Calculated properties

cesium palladium hydride Cs2PdH2 in I4/mmm, #139 by PBEsol → lowest optical-branch frequency at the BZ center (negative for an imaginary mode) 27.10 cm⁻¹, direction-averaged optical dielectric constant 5.303, n_avg (long-wavelength limit, mean over directions) 2.303
YGa4BN6 in P3m1 by HSE06 → electron effective mass 0.25 m_e
V-Ir-Zn compound VIr2Zn in P4/mmm, #123 by SCAN+rVV10 → V/N 13.3 Å3/atom
Lu-Mg compound Lu2Mg in P6_3/mmc, #194 by SG4 → heat of formation 0.05 eV/atom
YC3O6H3 in R3m, #160 by MACE-MPA-0 (machine-learned potential) → V/N 9.9 Å3/atom
Cu2AlSi in Fm-3m by LDA (remark: doubtful) → density of states within about 0.2 eV of the Fermi energy 0.491 states/eV per atom, mean magnitude of the group velocity on the Fermi surface 8.898 10⁵ m/s
barium strontium calcium oxide BaSrCa2O4 in Cmmm, #65 by MACE-MPA-0 (machine-learned potential) (remark: doubtful: the cell and its end members may not have kept one structure) → mixing enthalpy with respect to Cmmm BaSr3O4 and Cmmm BaCa3O4 41.31 meV atom⁻¹
Na2HOCl in P2_1/m, #11 by PBEsol → V/N 15.0 Å3/atom
Cs2SeI4 in I4/mmm, #139, (001)-plane biaxial strain: +1.2% by HSE06 → V/N 54.9 Å3/atom
lanthanum platinum germanide LaPtGe3 in I4mm, #107, uniaxially strained by -1.5% along [001] by PBEsol → lowest optical-branch frequency at the BZ center (negative for an imaginary mode) 78.48 cm⁻¹
Au-Sn compound Au2Sn in P4/nmm, #129 by PBEsol → V/N 20.0 Å3/atom
KNa2MgH5 in Immm by PBEsol → electron effective mass 0.51 m_e